Crystal, Space group, Case, Method, Volume [A^3/atom]
Cs₂AgBiBr₆, Fm3̄m, -1.5% strain applied along the [111] axis, DFT-PBEsol, 34.9